Simulation summary

SevenNet-l3i5+D3(BJ) (machine-learned potential) gives Zn3SiS2F6 (P-3m1) an elastic constant C11 of 69.78 GPa, an elastic constant C12 of 75.07 GPa, an elastic constant C13 of 13.26 GPa, an elastic constant C33 of 32.57 GPa and an elastic constant C44 of -6.43 GPa.
PET-OMat-S (machine-learned potential) gives LuCu3P2 (P-3m1) an elastic constant C11 of 210.7 GPa, an elastic constant C12 of 100.8 GPa, an elastic constant C13 of 72.19 GPa, an elastic constant C33 of 135.1 GPa and an elastic constant C44 of 15.78 GPa.
MACE-MPA-0 (machine-learned potential) predicts that Ni<sub>2</sub>Co<sub>3</sub>Ge (P-3m1) has an elastic constant C11 of 342.1 GPa, an elastic constant C12 of 175.4 GPa, an elastic constant C13 of 119.0 GPa, an elastic constant C33 of 353.3 GPa and an elastic constant C44 of 43.01 GPa.
MACE-MPA-0 (machine-learned potential) gives SrTiF6 (R-3m) an elastic constant C11 of 56.24 GPa, an elastic constant C12 of 71.49 GPa, an elastic constant C13 of 32.93 GPa, an elastic constant C33 of 85.15 GPa and an elastic constant C44 of 12.81 GPa.
PBEsol predicts that TaNbInGe (P-3m1) (remark: doubtful: the cell is unstable against strain in DFT) has an elastic constant C11 of 73.28 GPa, an elastic constant C12 of 168.5 GPa, an elastic constant C13 of 138.3 GPa, an elastic constant C33 of 207.8 GPa and an elastic constant C44 of 84.80 GPa.
PET-OMat-S (machine-learned potential) predicts that SiTe2 (Pa-3) has an elastic constant C11 of 34.06 GPa, an elastic constant C12 of 40.22 GPa and an elastic constant C44 of 11.89 GPa.
PET-OMat-S (machine-learned potential) predicts that Al3NiCu2 (P4mm) has an elastic constant C11 of 133.1 GPa, an elastic constant C12 of 136.7 GPa, an elastic constant C13 of 102.6 GPa, an elastic constant C33 of 203.1 GPa and an elastic constant C44 of 91.98 GPa.
MACE-MPA-0 (machine-learned potential) gives PdAuAgIn (F-43m) an elastic constant C11 of 95.01 GPa, an elastic constant C12 of 109.1 GPa and an elastic constant C44 of 48.92 GPa.
rVV10 gives ZrTeBrI (R3m) (remark: doubtful: the cell is unstable against strain in DFT) an elastic constant C11 of 30.72 GPa, an elastic constant C12 of 86.11 GPa, an elastic constant C13 of 14.78 GPa, an elastic constant C33 of 25.81 GPa and an elastic constant C44 of 6.04 GPa.
vdW-DF3-opt2 predicts that Rh<sub>2</sub>AuGe (Fm-3m) (remark: doubtful: the cell is unstable against strain in DFT) has an elastic constant C11 of 236.7 GPa, an elastic constant C12 of 179.7 GPa and an elastic constant C44 of -33.36 GPa.
r²SCAN gives Rb<sub>2</sub>TiWN<sub>4</sub> (I-4) (remark: doubtful: the cell is unstable against strain in DFT) an elastic constant C11 of 119.7 GPa, an elastic constant C12 of 20.10 GPa, an elastic constant C13 of 42.45 GPa, an elastic constant C33 of 85.38 GPa and an elastic constant C44 of -9.01 GPa.
r²SCAN gives CdZrN<sub>2</sub> (I4<sub>1</sub>/amd) (remark: doubtful: two programs disagree under PBEsol) an elastic constant C11 of 331.3 GPa, a Poisson's ratio (Hill average) of 0.290 and a longitudinal speed of sound in a polycrystal of 6.387 km/s.